At the harmonic transition-state theory on RPBE//rev-vdW-DF2 level, Al(CH$_{3}$)Br* dissociation to Al(CH$_{3}$)* + Br* at the (110) surface of molybdenum (remark: a bond is so stretched that an adsorbate may be little more than its pieces) shows a log10(k$_{f}$/s⁻¹) at 200 °C of 12.3, a log10(k$_{f}$/s⁻¹) at 300 °C of 12.3 and a log10(k$_{f}$/s⁻¹) at 400 °C of 12.3.
According to RPBE//rev-vdW-DF2, the reaction NH$_{3}$* + Cl* → NH$_{2}$* + HCl* on Al-terminated RuAl(100) (remark: not checked against measurements) has a ΔE$_{rxn}$ (species adsorbed separately) of 1.47 eV.
At the HSE06-D3(BJ)//r2SCAN+rVV10 level, the reaction PH3(g) + CH3* → PH2* + CH4(g) (exchange with a surface group; the molecule's H atom bonds to the surface group's C atom, and the rest of the molecule stays on the surface) at a surface Ga atom on otherwise bare GaP(001)(2×4) mixed-dimer surface (with an H-terminated P neighbour, 2.36 nm² supercell) (remark: not checked against measurements) shows an E$_{a}$ from the adsorbed state of 1.89 eV, an energy of the transition state above the separated reactants of 1.12 eV and a reverse reaction barrier relative to the adsorbed product state of 2.22 eV.
At the PBE0-D3(BJ)//ωB97X-D3(BJ) level, the gas-phase dissociative ionization e⁻ + Mo(NtBu)2(NH2) → Mo(NtBu)(NH2)⁺ + NtBu + 2 e⁻ (remark: not checked against measurements) shows a 0 K thermochemical limit for the reaction of 11.10 eV.
At the rev-vdW-DF2 level, the dissociation of SiIN(C(CH$_{3}$)(NCH(CH$_{3}$)$_{2}$))(CH(CH$_{3}$)$_{2}$)* into iPr-amd* and SiI* on Si-terminated NiSi$_{2}$(111) (iPr-amd: N,N'-diisopropylacetamidinate) (remark: the surface itself rearranges; a lower path, on which other bonds change too, may exist) shows a d(N–Si) at the transition state for the bond being cleaved of 2.62 Å, a magnitude of the imaginary frequency at the transition state in the rigid-slab approximation of 111 1/cm, a Bader charge on the adsorbate in the transition state (net) of -0.68 e and a ZPVE correction to the forward barrier height of -0.05 eV.
At the r2SCAN level, an O atom (bonded to 3 In and 1 Ga; 2.81 Å from the defect) at an O vacancy holding one H (charge +1; as H on metal; the missing O was bonded to 2 In and 2 Zn; nearest metals Zn at 1.8 Å, In at 2.2 Å, Zn at 2.6 Å, In at 3.1 Å and Ga at 3.1 Å) in amorphous phase of In-Ga-Zn-O with 3:1:1 cation stoichiometry (remark: not checked against measurements; a learned potential made the glass; without the cell's charged background, about 0.2 eV higher per unit of positive charge; with the core hole its sign may differ) shows an initial-state O 1s core-level binding energy shift relative to the O average in the defect-free film of 0.71 eV and an O 1s BE shift (initial state only, same atom, defective minus pristine) of 0.02 eV.
According to harmonic transition-state theory on optB88-vdW//rev-vdW-DF2, CH$_{3}$CH$_{2}$I* dissociation to C$_{2}$H$_{5}$* + I* at the (111) surface of rhodium (remark: the same calculation in rev-vdW-DF2 missed its lab check on barriers) has a log10(k$_{f}$/s⁻¹) at 200 °C of 9.5, a log10(k$_{f}$/s⁻¹) at 300 °C of 10.1, a log10(k$_{f}$/s⁻¹) at 400 °C of 10.6, a log10(k$_{rev}$/s⁻¹) at 300 °C, per site at unit coverages of -0.7 and a reactive sticking coefficient at 300 °C (log10) of 0.0.
At the ωB97X-D3(BJ) level, the exchange reaction Si(CH3)3(N(CH3)2) (g) + AlCl3 (g) → SiCl(CH3)2(N(CH3)2) (g) + Al(CH3)Cl2 (g) shows an activation entropy at 298 K and 1 bar relative to the separated reactants on the singlet surface of -184.0 J/(mol K) and a ZPE(TS) − ΣZPE(isolated reactants) for the singlet path of 5.6 kJ mol⁻¹.